{"formula": "monoclinic Sc6As4SeS", "sg": "C2", "xc": "PET-OMat-S (machine-learned potential)", "bulk modulus [GPa]": 85}
{"formula": "orthorhombic In2SnMoO8", "sg": "Cmmm", "xc": "PBEsol", "bulk modulus [GPa]": 175}
{"formula": "monoclinic Bi3SbSe6", "sg": "P21/m", "xc": "MACE-MPA-0 (machine-learned potential)", "bulk modulus [GPa]": 21}
{"formula": "Zr3TiCu2Au6", "sg": "I4mm", "xc": "PET-OMat-S (machine-learned potential)", "bulk modulus [GPa]": 138}
{"formula": "tetragonal NdBiSbO4I", "sg": "I4/mmm", "xc": "SevenNet-0 (machine-learned potential)", "bulk modulus [GPa]": 51}
{"formula": "Al2SeSTe", "sg": "Cc", "xc": "SevenNet-0 (machine-learned potential)", "bulk modulus [GPa]": 20}
{"formula": "rhombohedral MgPb3S4", "sg": "R-3m", "xc": "PBEsol", "bulk modulus [GPa]": 64}
{"formula": "orthorhombic NiSbAs", "sg": "Pmn21", "xc": "PBEsol", "bulk modulus [GPa]": 114}